First-principles data

- Mo3S7SnTe [#156]: HSE06+D3(BJ) bulk modulus 66 GPa